3C-GaP, S–S complex (S<sub>P</sub>–S<sub>P</sub>), charge +1, spin 1/2, about C2v symmetry, nucleus: P with 4 Ga at 2.32 to 2.36 Å, 6.0 Å from the atom with the most spin, mean of 2 alike by r2SCAN on HSE06 geometries (remark: this charge is never the stable one; the isotropic part lacks core polarization) → isotropic ³¹P hyperfine coupling constant 62.6 MHz, axial hyperfine parameter b of phosphorus-31 (with A∥ = a + 2b) 2.97 MHz